Calculated properties

| Formula | Space group | Case | Theory | Remark | Result |
|---|---|---|---|---|---|
| diamond cubic Si | Fd-3m | B on Si's site next to Zn on Si's site, charge 0, spin 1/2, about Cs symmetry, nucleus: Zn with 3 Si at 2.34 to 2.42 Å, part of the defect, 2.42 Å from the atom with the most spin | DD-PBE0 on HSE06 geometries | the ground state is unsure; probably depends on the cell's size | ⁶⁷Zn quadrupolar coupling constant CQ 50.3 MHz; Voronoi spin population of the atom 0.098 electrons |
| amorphous Ta₂O₅ film surface with an areal OH density of 4.7/nm² | - | MoCl5 adsorbed on a full inhibitor layer of butylphosphonic acid (bound by BuPO3H2 + OH* → PC4H10O3* + H2O; 4.7 per nm²), 1.27 nm² cell | r2SCAN+rVV10 | not checked against measurements; one patch of a glass that a learned potential made; the slab has a lower form | molecular adsorption energy (negative if bound) -0.62 eV |
| zinc solute at the Σ9 (114)[11̄0] coincidence-site-lattice symmetric tilt boundary in bcc molybdenum | - | one solute atom per 0.84 nm² | DFT-r2SCAN | only its sign was checked against measurements | ΔW_sep per solute atom (Rice-Wang), as-cleaved solute site, negative for embrittlement -0.94 eV; ΔW_sep per unit area, no solute redistribution after cleavage -0.18 J m-2 |
| aluminum–germanium co-doped tetragonal Hf₀.₅Zr₀.₅O₂ (P42/nmc), on 6.25% and 3.12% of cation sites respectively, with 1.56% of O sites vacant as compensation | - | stress-free, one quasi-random Zr15Hf14Al2GeO63 cell | DFT-HSE06 | not checked against measurements; the tetragonal cell is distorted, and is tetragonal only on average | pseudocubic short-axis length 5.051 Å; pseudocubic lattice parameter bpc, with apc ≤ bpc ≤ cpc 5.061 Å; longest pseudocubic axis 5.204 Å |
| splitting of chemisorbed SiI₃CH₂CHCH₂ into adsorbed SiI₂CH₂CHCH₂ and an iodine adatom on Si-terminated CoSi₂(111) | - | - | rev-vdW-DF2 | this method missed its lab check | ETS − EIS, with the adsorbed reactant as initial state 0.49 eV; Ea,app (from the gas-phase reactant) -0.45 eV |
| dissociation of adsorbed WOI₄ into adsorbed WI₄ and O on W(110) | - | - | harmonic transition-state theory on optB88-vdW//rev-vdW-DF2 | the same calculation in rev-vdW-DF2 missed its lab check on barriers; no saddle, as the path falls straight to the products; a reactant or product has no intact minimum; further bonds break past the saddle | log10 of the reverse rate coefficient in s⁻¹ per surface site at 300 °C, for unit coverages of the reacting species 5.0 |
| aqueous [Cu(C2F3O2)(H2O)3] | - | distorted tetrahedral, singlet, ligand bound by 1 carboxyl O; ligand, in any protonation state: trifluoroacetate | B3LYP-D4/C-PCM with no outer waters | - | O–H bond length of the H with the most positive partial charge 0.971 Å; ZPE 259.4 kJ/mol; CN(Cu) 4 |
| otherwise clean 2×1 surface of fully strained Si₀.₅Ge₀.₅(001) on Si, in-plane strain −2.0% | - | reaction H* + H* → H2(g) (recombinative desorption) at neighbouring atoms of two dimers in one row (Ge-H and Ge-H), 2.36 nm² cell | HSE06-D3(BJ)//r2SCAN+rVV10 | r2SCAN+rVV10 missed its lab check on barriers; a state with two lone dangling bonds may have a lower, spin-polarized form; one random arrangement of the alloy | energy barrier 1.49 eV; reverse reaction barrier relative to the adsorbed product state 0.64 eV |